Simulation summary

Crystal  Space group  Case  Method  Result
Hf6IrSb2  P31m  neutral Hf vacancy (14-fold site), 27-atom cell  r2SCAN meta-GGA  electronic density of states near the Fermi level (within about 0.4 eV) 0.629 states/eV per atom
La4Ag3Au  Pm  -  DFT (PBEsol)  electronic density of states near the Fermi level (within about 0.4 eV) 0.956 states/eV per atom; excess enthalpy over a mechanical mixture of Pnma LaAu and Pnma LaAg -2.658 meV per atom
Sc4AsSb3  Cmmm  neutral Sb-on-As antisite, 32-atom cell  r2SCAN meta-GGA  electronic density of states near the Fermi level (within about 0.4 eV) 0.165 states/eV per atom
CoGa2Al6  P31m  -  rev-vdW-DF2  electronic density of states near the Fermi level (within about 0.4 eV) 0.281 states/eV per atom
Sc2ZnGa  P4/mmm  Pb substituting for Ga, 1 in 8  r2SCAN meta-GGA  electronic density of states near the Fermi level (within about 0.4 eV) 0.571 states/eV per atom
bcc elemental iron  Im-3m  substitutional Ta dopant (Ta_Fe), 3.12% Ta substitution  r2SCAN meta-GGA  electronic density of states near the Fermi level (within about 0.4 eV) 0.706 states/eV per atom; spin polarization around the Fermi energy -34.98 %; cell spin magnetic moment 75.82 Bohr magnetons; maximum spin magnetic moment on a single atom 2.687 Bohr magnetons
Ti3VSi8  C2  Bi substituting for Si (site 5 of 6), 1 in 24  r²SCAN+SOC  electronic density of states near the Fermi level (within about 0.4 eV) 0.416 states/eV per atom
Fe3Co2  I4/mmm  -  DFT (PBEsol)  electronic density of states near the Fermi level (within about 0.4 eV) 0.782 states/eV per atom; spin polarization around the Fermi energy -50.46 %; maximum spin magnetic moment on a single atom 2.719 Bohr magnetons